| formula | space group | case | experimental value | method | remark | result |
|---|---|---|---|---|---|---|
| zinc-blende InP | F-43m | - | hole mass = 0.64 m_e, melting point = 1333 K (zincblende) | DFT-r2SCAN | - | orientationally averaged effective hole mass (harmonic average) 0.166 m0; m.p. 1340 K |
| Hf2N2O | Cmcm | lattice parameters set to Ti2N2O values | - | DFT-PBEsol | doubtful: this method may have relaxed the cell to another structure than the given one | orientationally averaged effective hole mass (harmonic average) 0.448 m0 |
| BiSbAs2O10 | P-1 | - | - | LAK | - | orientationally averaged effective hole mass (harmonic average) 2.556 m0 |
| BaB2S4 | Cc | - | - | DFT-r2SCAN | doubtful | orientationally averaged effective hole mass (harmonic average) 1.437 m0 |